1. Ti2Bi2O7 in C2/m: DFT-LDA electron band mass 0.79 m_0
2. GaAuBrI3 in P1: DFT-LDA electron band mass 0.39 m_0
3. SbAlTe3 in P2_1/m: HSE12s (remark: doubtful: the gap is so narrow that the bands may be inverted) electron band mass 0.21 m_0
4. Mg3CdS3Se in Pmmm: GGA-PBEsol electron band mass 0.27 m_0
5. Rb2TiCl4Br2 in I4/mmm: r2SCAN meta-GGA (remark: doubtful) electron band mass 2.42 m_0
6. W3TeO12 in R-3: r2SCAN meta-GGA (remark: doubtful) electron band mass 0.72 m_0
7. Mg2PbBa3F12 in Amm2: GGA-PBEsol electron band mass 1.49 m_0
8. Mg5SrSeS5 in P1: GGA-PBEsol electron band mass 0.43 m_0
9. CdCa3O2S2 in Pmm2: r2SCAN meta-GGA electron band mass 0.31 m_0
10. Ca2SrTe3 in Immm: r2SCAN+D3(BJ) (remark: doubtful) electron band mass 0.35 m_0
11. Sr8N4O in F-43m: HISS+SOC electron band mass 0.81 m_0
12. Ba2SH2 in P-3m1: GLLB-SC electron band mass 0.72 m_0
13. ordered MoS0.5Se0.5Te in Cm, atomically thin sheet, 4 layers: r2SCAN+D3(BJ) electron band mass 0.67 m_0
14. Pd3Ti2ZrGeSi2 in Cm: WC (remark: doubtful) electron band mass 0.97 m_0
15. CuKC2 in P4/mmm: v2-sregTM electron band mass 0.55 m_0
16. Ga2BP3 in Cm: r2SCAN+SOC electron band mass 0.31 m_0